DFT results

amorphous InGaZnO4 of low density (5.53 g/cm³), O atom (neighbours Zn at 2.03 Å (which has 4 O), In at 2.05 Å (4 O), In at 2.10 Å (5 O); 2.81 Å from the defect) at an O vacancy holding one H (charge +1; as H on metal; the missing O was bonded to 3 In and 1 Ga; nearest metals Ga at 1.9 Å, In at 2.3 Å, In at 2.4 Å, In at 2.5 Å and In at 3.0 Å)
functional: LAK on r²SCAN geometries
remark: such values missed their lab check; a learned potential made the glass
¹⁷O C_Q: 6.29 MHz
asymmetry parameter of the nuclear quadrupole interaction: 0.35